Simulation summary

α-Al2O3, substitutional Ca impurity at the Al site adjacent to a substitutional C impurity at the Al site, charge -1, spin 1/2, about C1 symmetry, nucleus: O with 3 Al at 1.78 to 1.85 Å, 2.48 Å from the atom with the most spin
functional: hybrid DFT (HSE06)
net p spin on the atom (in its PAW sphere): 0.020 electrons

monoclinic HfO2 [P21/c], H in an interstitial position adjacent to a substitutional W impurity at the Hf site, charge +1, spin 1, about C1 symmetry, nucleus: O with 1 H at 0.98 Å, 1 W at 2.15 Å and 2 Hf at 2.20 to 2.25 Å, 2.15 Å from the atom with the most spin
functional: hybrid DFT (HSE06)
net p spin on the atom (in its PAW sphere): -0.001 electrons

baddeleyite (ZrO2), substitutional Mn impurity at the Zr site, charge -1, spin 2, about C1 symmetry, nucleus: O with 1 Mn at 1.89 Å and 2 Zr at 2.06 to 2.15 Å, 1.89 Å from the atom with the most spin
functional: hybrid DFT (HSE06)
net p spin on the atom (in its PAW sphere): -0.014 electrons